Computed values

r²SCAN+rVV10 predicts that a Si dangling bond (backed by three Si, a model of the Pb1 centre) near the interface of Si4O5N2 on Si(001) (1.0 Å into the Si from interface 2, total charge 0, reaction: Si• + H2 → Si-H + H) (remark: one path at one site in one model; the same calculation in HSE06 missed its lab check) has a reaction energy for infinitely separated reactants and products of 1.29 eV. RPBE predicts that near-interface Si dangling bond (back bonds: 2 N, 1 O) in Si2N2O on Si(001) (3.5 Å into the amorphous Si2N2O from interface 1, total charge 0, reaction: Si• + HF → Si-F + H) (remark: one path at one site in one model; an end point may not be fully relaxed; not checked against measurements) has a reaction energy for infinitely separated reactants and products of -0.22 eV. hybrid DFT (HSE06) predicts that a C dangling bond (backed by three Si) near the interface of SiO2 on the polar faces of 4H-SiC (0.8 Å into the 4H-SiC from interface 2, the C face, (000-1), of 4H-SiC against SiO2, total charge 0, reaction: C• + HCl → C-Cl + H) (remark: one path at one site in one model; not checked against measurements) has a reaction energy for infinitely separated reactants and products of 2.86 eV. RPBE gives a Ga dangling bond (backed by three N) near the interface of Si3N4 on the polar faces of Al0.25Ga0.75N (0.6 Å into the Al0.25Ga0.75N from interface 1, the metal face, (0001), of Al0.25Ga0.75N against Si3N4, total charge 0, reaction: Ga• + HF → Ga-F + H) (remark: one path at one site in one model; a carrier stays in the bands, so the reacting atoms have another charge; not checked against measurements) a reaction energy for infinitely separated reactants and products of 0.26 eV. RPBE predicts that a Si dangling bond (backed by two Si and one Ge, a centre of the Pb family) near the interface of SiO2 on Si0.5Ge0.5(001) strained to Si (0.9 Å into the Si0.5Ge0.5 from interface 1, total charge 0, reaction: Si• + H2 → Si-H + H) (remark: one path at one site in one model; the same calculation in HSE06 missed its lab check) has a reaction energy for infinitely separated reactants and products of 1.35 eV. HISS predicts that a Si dangling bond (backed by two Si and one O) near the interface of SiO2 on Si(001) under 1.5% biaxial tension (0.7 Å into the Si from interface 2, total charge 0, reaction: Si• + H2 → Si-H + H) (remark: one path at one site in one model; the same calculation in HSE06 missed its lab check) has a reaction energy for infinitely separated reactants and products of 1.09 eV.